First-principles data

According to HSE06-D3(BJ) on r²SCAN+rVV10 geometries, a bilayer of BiTeCl (Te-Bi-Cl from the bottom) on BiTeCl (Cl-Bi-Te from the bottom) in AcB AcB stacking (sites lettered from the bottom, anions in capitals) (remark: not checked against measurements; sensitive to the layer spacing, which this method didn't relax) has an energy relative to AcB CbA stacking of -30.22 meV per unit cell.